r2SCAN+rVV10 run on Pd_3 adsorbed on F-covered α-cristobalite SiO2(101) (4.9 F/nm²), lowest-lying isomer found, unreacted with the support (remark: this method missed its lab check; this method wrongly makes the bulk metal magnetic) finished: energy per metal atom referenced to the bulk phase of the metal = 2.73 eV